Simulation summary

According to r2SCAN with spin–orbit coupling, sodium orthoniobate (Na3NbO4) (space group P2/c, No. 13) has an energy separation of the spin-split valence bands of 0.00 meV, a VB spin-splitting coefficient α of 0.00 eV Å, a CB spin splitting of 0.00 meV and a conduction-band spin-splitting constant α of 0.00 eV Å. At the r²SCAN level, Pd8GaSb2 (space group Immm) shows an E_form of -0.45 eV/atom. At the r²SCAN level, dihafnium silicide (Hf2Si) (space group I4/mcm, No. 140) (remark: metallic, and in good metals electrons carry most of the heat) shows an electronic part of the thermal conductivity at 300 K derived from the electrical resistivity via the W–F law of 32 W/(m·K), a Pugh's ductility index (B/G) of 1.36, a v_l of 5.05 km/s, a shear-wave speed c_s of 3.08 km/s, a Debye sound velocity v_D of 3.40 km/s, a Θ_D of 383 K and a lower limit of lattice thermal conductivity of 0.89 W/(m·K). At the r²SCAN level, Al9 La1 Pd2 (space group I41/amd, No. 141) shows a density of electronic states at ε_F of 0.37 per eV per atom.